compound & symmetry & system & functional & result \\
\hline
hexagonal RaO & P6$_3$/mmc, No. 194 & - & r2SCAN & average volume per atom 27 Å3/atom \\
trigonal SrMnSeO$_6$ & P312, No. 149 & - & r²SCAN+U & largest atomic magnetic moment 2.58 μ_B; μ_0M_s 0.00 T; FM stabilisation energy against the most favourable competing order -1 meV per magnetic atom \\
orthorhombic Sc$_2$Pt & Pnma, No. 62 & (101)-oriented surface & r2SCAN & workfunction 3.5 eV \\
cubic KNbF$_6$ & Fm-3m, No. 225 & - & PBEsol & G 5 GPa; Young's modulus (Y) 14 GPa \\